RPBE predicts that the Σ83 (119)[1-10] symmetric tilt grain boundary in fluorite CoSi2 (remark: not checked against measurements; may include another fault beside the boundary; a lower structure may exist; may not be converged) has a work of separation of 3.04 J/m².
ωB97M-V//ωB97X-D3(BJ) gives the gas-phase dissociation TaF5⁻ → TaF4 + F⁻ (remark: not checked against measurements) a dissociation energy at 0 K of 3.83 eV.